compound, space group, system, method, remark, result
clean Co(0001), -, "C atom (bonded to O, and to 3 Co of the surface) of intact adsorbed CO, coverage 1.19 per nm²", r²SCAN on r²SCAN+rVV10 geometries, -, "Bader charge of C (ground state) 0.59 e; Bader charge of C (with the core hole, counting its charge) -0.07 e; local spin moment of C (ground state) -0.05 μB; local spin moment of C (with the core hole) -0.14 μB; adsorbate's gain of Bader electrons with the core hole (which overstates the charge transfer) 1.10"
bulk crystalline SrF2, Fm-3m, etch reaction SrF2(s) + 2 Hdmae(g) → Sr(dmae)2(g) + 2 HF(g) (dmae = 2-dimethylaminoethoxide), rev-vdW-DF2//r²SCAN+rVV10, only r2SCAN+rVV10 has a lab check's verdict, overall reaction energy per atom removed 4.84 eV
HfZrO4, Pc, "Al on Hf's site next to W on Hf's site, polar orthorhombic phase, Hf and Zr in alternate (001) planes, charge +1", r2SCAN meta-GGA, "such values missed their lab check, which had only other elements", initial-state Zr 3d binding-energy shift from the perfect crystal (one atom 4.5 Å from the defect's centre) 0.01 eV; initial-state Zr 3d binding-energy shift from the perfect crystal (one atom 5.0 Å from the defect's centre) 0.35 eV
bare amorphous Al2O3, -, "one impact of a neutral 35 eV Ar atom, incident along the normal, aimed at a point 0.1 Å from the highest atom, which is O, on a line that passes 0.10 Å from O at the top and 1.49 Å from Al 0.5 Å below the top, slab at 0 K, depths below the host's highest atom, negative above it", r²SCAN molecular dynamics, "one trajectory, not a mean; a learned potential made the glass", distance from the projectile to its nearest atom (at 43.5 fs) 2.13 Å; distance from the projectile to its nearest atom (at 74.4 fs) 2.40 Å; distance from the projectile to its nearest atom (at 156.5 fs) 2.59 Å; distance from the projectile to its nearest atom (at 224.1 fs) 2.92 Å; distance from the projectile to its nearest atom (at 256.2 fs) 3.44 Å; distance from the projectile to its nearest atom (at 321.8 fs) 4.19 Å
monoclinic HfO2, P2_1/c, "Si_Hf–Si_Hf complex, charge +1, spin 1/2, about C1 symmetry, nucleus: Hf with 7 O at 2.03 to 2.27 Å, 3.39 Å from the atom with the most spin", HSE06 hybrid DFT, the isotropic part lacks core polarization, principal ¹⁷⁷Hf hyperfine value (smallest in size) -6.18 MHz; principal ¹⁷⁷Hf hyperfine value (middle in size) -8.08 MHz; principal ¹⁷⁷Hf hyperfine value (largest in size) -8.70 MHz
amorphous In-Ga-Zn oxide (In:Ga:Zn = 3:1:2), -, "O atom (bonded to 1 In and 2 Zn; 3.41 Å from the defect) at interstitial H (charge -1; as H on metal; nearest metals In at 1.9 Å, In at 2.0 Å, Zn at 2.3 Å, Zn at 2.8 Å and In at 3.2 Å)", LAK on r²SCAN geometries, such values missed their lab check; a learned potential made the glass; usually not the lowest form at this charge, quadrupole coupling C_Q of ¹⁷O 2.99 MHz
aqueous cleavage of the Si-O bond of SiH(SiH3)2-OH (a cluster model of silicon) by water (helped by H3PO4), -, "3 further explicit waters, etchant at 1 mol/L, associative path", ωB97M-V/C-PCM//B3LYP-D4, this method missed its lab check; the change with temperature is unreliable, "log10 of the Eyring rate per bond in s⁻¹ (80 °C, 1 mol/L of etchant) 1.5; log10 of the Eyring rate per bond in s⁻¹ (160 °C, 1 mol/L of etchant) 1.9"
a-In–Ga–Zn–O with cation ratio In:Ga:Zn = 2:1:3, -, "O atom (bonded to 2 In and 1 Ga; 2.94 Å from the defect) at an O vacancy (charge 0; the missing O was bonded to 2 In and 2 Zn; nearest metals In at 1.3 Å, Zn at 2.1 Å, In at 2.4 Å, Zn at 3.1 Å and Zn at 3.1 Å)", HSE06 on r²SCAN geometries, such values missed their lab check; a learned potential made the glass, quadrupole coupling C_Q of ¹⁷O 4.86 MHz
the reaction Ni(Me-amd)2* → Ni(CH3NC(CH3)NCH2)(Me-amd)* + H* on Ni/Si-terminated NiSi(111) precovered with 2.6 H per nm², -, "1.54 nm² cell, Me-amd: N,N'-dimethylacetamidinate", harmonic transition-state theory on r²SCAN+rVV10//rev-vdW-DF2, "the same calculation in rev-vdW-DF2 missed its lab check on clean surfaces' barriers; may be too fast, as any rise to the separated fragments isn't counted", "log10 of the forward rate constant in s⁻¹ (200 °C) 3.9; log10 of the forward rate constant in s⁻¹ (300 °C) 5.5; log10 of the forward rate constant in s⁻¹ (400 °C) 6.6; log10 of the reaction probability per collision from the gas (300 °C, if the layer doesn't block it) 0.0"
α-cristobalite SiO2(101) with 4.9 single silanols per nm², -, "reaction O-H* + SiF4 → O-SiF3* + HF (first ligand exchange), 1.63 nm² cell", rev-vdW-DF2//r²SCAN+rVV10, not checked against measurements, "adsorption energy before reaction (negative if bound) -0.25 eV; reaction energy (from the separated reactants to the separated products) 0.14 eV; reaction energy (from the separated reactants to the separated products, at the best site found) 0.07 eV; reaction energy (from the separated reactants to the adsorbed products, before desorption) -0.20 eV; desorption energy of the gaseous product 0.34 eV"
reaction Mo((CH3)3CN)2(NH2)* → Mo((CH3)3CN)(NH2)* + (CH3)3CN* on Mo/N-terminated β-Mo2N(001), -, -, r²SCAN+rVV10//rev-vdW-DF2, this method puts whole depositions too far uphill; the program warned about an electronic state, reaction energy (each species adsorbed separately) -0.02 eV
the reaction BH2OC(CF3)(CHC(CF3)(O))* → BHOC(CF3)(CHC(CF3)(O))* + H* on Rh(100), -, -, r²SCAN+rVV10//rev-vdW-DF2, "not checked against measurements; a lower, chelated state may have been missed", reaction energy (each species adsorbed separately) -0.61 eV
bare Pt(111), -, "reaction NMe2* → NMe* + CH3* (ligand's decomposition on a metal; following HNMe2 → NMe2* + H), 1.07 nm² cell", transition-state theory on rev-vdW-DF2//r²SCAN+rVV10, not checked against measurements; its electronic state is in doubt, "log10 of the rate constant of crossing the barrier in s⁻¹ (from the start of the path, 100 °C) -8.8; log10 of the rate constant of crossing the barrier in s⁻¹ (from the start of the path, 200 °C) -4.1; log10 of the rate constant of crossing the barrier in s⁻¹ (from the start of the path, 300 °C) -1.0; log10 of the rate constant of crossing the barrier in s⁻¹ (from the start of the path, 400 °C) 1.2"
gas-phase dissociative electron attachment e⁻ + Co(NH2)(iPr-amd) → Co(NH2)⁻ + iPr-amd, -, "iPr-amd: N,N'-diisopropylacetamidinato", PBE0-D3(BJ)//ωB97X-D3(BJ), not checked against measurements, thermochemical threshold energy at 0 K 3.00 eV
cleavage of Si3H8* into SiH3SiH2SiH2* and H* on the (100) face of Co/Si-terminated CoSi predosed with 3.2 Me-amd per square nanometre, -, "1.56 nm² cell, Me-amd: N,N'-dimethylacetamidinate", harmonic transition-state theory on RPBE//rev-vdW-DF2, the layer rearranges into a lower form than its reference; the layer has a lower arrangement that the search missed, "log10 of the backward rate constant in s⁻¹ (300 °C, per site at unit coverages) 6.7"
reaction ZrCpCl3* + Al* → ZrCpCl2* + AlCl* on Al-terminated D023-ZrAl3(110), -, -, harmonic transition-state theory on optB88-vdW//rev-vdW-DF2, the same calculation in rev-vdW-DF2 missed its lab check on barriers, "log10 of the forward rate constant in s⁻¹ (200 °C, per site at unit coverages) 6.7; log10 of the forward rate constant in s⁻¹ (300 °C, per site at unit coverages) 7.7; log10 of the forward rate constant in s⁻¹ (400 °C, per site at unit coverages) 8.5; log10 of the backward rate constant in s⁻¹ (300 °C, per site at unit coverages) 5.9"
amorphous Ga-Zn oxide (Ga:Zn = 5:1), -, "O atom (bonded to 2 Ga and 1 Zn; 3.23 Å from the defect) at an O vacancy holding two H (charge +2; as one H on metal and a hydroxyl; the missing O was bonded to 3 Ga; nearest metals Ga at 1.8 Å, Ga at 2.0 Å, Ga at 2.2 Å, Ga at 3.1 Å and Zn at 3.6 Å)", r2SCAN meta-GGA, such values missed their lab check; a learned potential made the glass, quadrupole coupling C_Q of ¹⁷O 4.34 MHz; field-gradient asymmetry η 0.82
2H-phase WSe2 (P63/mmc) with 2.08% P-for-Se substitution (dopant concentration 6.7×10²⁰ cm⁻³), -, "bulk layered crystal, periodic array of neutral dopants, at the undoped r2SCAN+rVV10 lattice, no spin-orbit coupling", r²SCAN on r²SCAN+rVV10 geometries, the same calculation in HSE06 missed its lab check, optical effective mass (undoped host with as many holes in rigid bands) 0.858 m_e; unscreened plasma energy (undoped host with as many holes in rigid bands) 1.04 eV
monoclinic ZrO2, P21/c, "Ti on Zr's site next to a vacancy of O, charge 0, spin 1, on the O site with 3 Zr at a mean 2.09 Å, about C1 symmetry, nucleus: O with 2 Zr at 2.03 to 2.09 Å and 1 Ti at 2.04 Å, 2.04 Å from the atom with the most spin", HSE06 hybrid DFT, -, principal ¹⁷O hyperfine value (smallest in size) -0.41 MHz; principal ¹⁷O hyperfine value (middle in size) 3.52 MHz; principal ¹⁷O hyperfine value (largest in size) 4.89 MHz; core-polarization part of the isotropic ¹⁷O hyperfine coupling -0.87 MHz
4H-SiC, P63mc, "Ti on Si's site next to interstitial C, 4H polytype, charge +1, spin 1/2, on the quasi-cubic site of Si, about Cs symmetry, nucleus: Ti with 6 C at 1.98 to 2.59 Å, part of the defect, 2.31 Å from the atom with the most spin", HSE06 hybrid DFT, "transition-metal guests' couplings missed their lab check; this charge is never the stable one; the orbital term is left out, and may be large", axial ⁴⁷Ti hyperfine coupling b (A∥ = a + 2b) 4.36 MHz
the reaction H2* → 2 H* on Ru(10-15) precovered with 1.8 dmbd per nm², -, "1.69 nm² cell, dmbd: 2,3-dimethylbutadiene", r²SCAN+rVV10//rev-vdW-DF2, the same calculation in rev-vdW-DF2 missed its lab check on clean surfaces' barriers; no saddle was found on the path, energy of the proposed path's top above the separately adsorbed products 0.84 eV; energy of the proposed path's top relative to the gas-phase reactant -0.71 eV
a-In–Ga–Zn–O with cation ratio In:Ga:Zn = 1:1:2, -, "O atom (bonded to 1 In, 1 Ga and 1 Zn; 3.59 Å from the defect) at an O vacancy (charge 0; the missing O was bonded to 1 Ga and 2 Zn; nearest metals Zn at 1.6 Å, Ga at 1.6 Å, Zn at 2.1 Å, Zn at 3.3 Å and Ga at 3.3 Å)", LAK on r²SCAN geometries, such values missed their lab check; a learned potential made the glass; includes a lasting rearrangement of the glass, quadrupole coupling C_Q of ¹⁷O 5.51 MHz
ZnTe, F-43m, interstitial Mn, r²SCAN+rVV10 with HSE06 band edges, a lower state may be missing; the guest may have taken a host atom's site; such peaks were too low in GaN, emission peak if radiative (hole capture at charge 0) 1.20 eV
"Si(100)-(2×1) with two Br atoms per dimer, one at each end", -, "Cl atom (in CH3AlCl; bonded to Al) of reacted AlMe2Cl (split into CH3AlBrCl (with Br from the slab, with no bond to the surface) and CH3 (on Si)), coverage 0.85 per nm²", r²SCAN ΔSCF on r²SCAN+rVV10 geometries, not checked against measurements; other products may be lower, core-level Cl 2p3/2 binding-energy shift (relative to Cl bonded to Al in gaseous AlMe2Cl) -1.35 eV; initial-state part of the Cl 2p3/2 shift (relative to Cl bonded to Al in gaseous AlMe2Cl) 0.03 eV; final-state (screening) part of the Cl 2p3/2 shift (relative to Cl bonded to Al in gaseous AlMe2Cl) -1.38 eV
lone Co adatom on two epitaxial Pt monolayers strained to the in-plane lattice of the underlying Ir(111), -, -, transition-state theory on PBEsol with r²SCAN+rVV10's prefactor, not checked against measurements; the added element's arrangement is assumed, rate per path of hopping in the easiest direction (25 °C) 1.5e+09 s⁻¹; rate per path of hopping in the easiest direction (100 °C) 6.4e+09 s⁻¹; rate per path of hopping in the easiest direction (250 °C) 3.4e+10 s⁻¹; rate per path of hopping in the easiest direction (400 °C) 8.7e+10 s⁻¹
"amorphous InGaZnO4 loaded with 6.0 nm⁻² HCl, starting from the bare surface", -, "recoil ejection of GaCl from the surface, kick along the outward normal to the group GaCl as a whole with ligands that it shared with its neighbours, which has 4 Ga-O and 1 Cl-Zn bonds to the surface and whose Ga lies 3.52 Å below the highest atom, 1.16 nm² cell at 0 K", r2SCAN meta-GGA, a learned potential made the glass, mean length of its Ga-O bonds to the surface (before the kick) 1.92 Å; length of its Cl-Zn bond to the surface (before the kick) 2.27 Å; Ga-Cl bond length within the group (before the kick) 2.43 Å; total Bader charge of the group (before the kick) 1.30 e; Bader charge of the kicked Ga (before the kick) 1.91 e; mean Bader charge of the O bonded to it (before the kick) -1.28 e
amorphous HfAl2O5, -, "reaction Al-O + H2 → Al-H + H-O of one molecule with one Al-O bond, at one 1.66 Å bond picked for a low transition state, with the attacked Al bonded to 4 O, and the leaving O to 2 Al at an angle of 139° to the bond", r²SCAN+rVV10, this method missed its lab check on reaction energies; a learned potential made the glass; other bonds change too; the search is unsure in glasses with a metal; the attacked bond doesn't fully break, "reaction energy (from the free gas and the empty glass, negative if favourable) 1.00 eV"
gaseous AlCl, -, name: aluminium monochloride, G0W0@ωB97X-D3(BJ)//ωB97X-D3(BJ), not checked against measurements, "binding energy of occupied level 2 (counted from the highest, with levels of like energy grouped) 12.0 eV; binding energy of occupied level 3 (counted from the highest, with levels of like energy grouped) 14.1 eV; binding energy of occupied level 4 (counted from the highest, with levels of like energy grouped) 24.6 eV"
aqueous equilibrium [Cd(C3H3O4)(H2O)5]⁺ + H2O ⇌ [Cd(C3H2O4)(H2O)6] + H⁺, -, "ligand, in any protonation state: malonate", LC-ωPBE-D3(BJ)/SMD//B3LYP-D4 with no outer waters and a literature proton hydration energy, the same calculation in ωB97M-V/SMD missed its lab check; the method's mean absolute error on like measurements is 4.1 log units, pKa at 25 °C 10.4
"surface reaction CH3CH(CH3)NC(CH)NCH(CH3)CH3_ads → CH3CH(CH3)NC(C)NCH(CH3)CH3_ads + H_ads on CoSi2(110), Co/Si termination", -, -, harmonic transition-state theory on rev-vdW-DF2, this method missed its lab check on barriers, "log10 of the forward rate constant in s⁻¹ (200 °C) 9.9; log10 of the forward rate constant in s⁻¹ (300 °C) 10.5; log10 of the forward rate constant in s⁻¹ (400 °C) 10.9; log10 of the backward rate constant in s⁻¹ (300 °C, per site at unit coverages) 9.8"
"Pca2₁ Hf0.5Zr0.5O2 with 12.5% Ga on cation sites, compensated by vacancies on 3.12% of O sites", -, "(001) film at 0% biaxial strain, one quasi-random Hf14Zr14Ga4O62 cell, uniform polarization reversal with oxygen crossing the cation planes, through Pbcm", r²SCAN+rVV10, this method missed its lab check; includes an atom's hop to another site; real films switch at far lower fields, intrinsic coercive field from the path's steepest slope (forward) 17.4 MV/cm; intrinsic coercive field from the path's steepest slope (backward) 13.5 MV/cm
hexagonal La2O3, P-3m1, "Ge_La, net spin 1 μB at charge 0 and 0 μB at charge -1, in a metastable form at charge 0", DD-r²SCAN, one charge is never the lowest (negative U), transition level above valence band (0/-1) 2.94 eV; transition level below conduction band (0/-1) 3.09 eV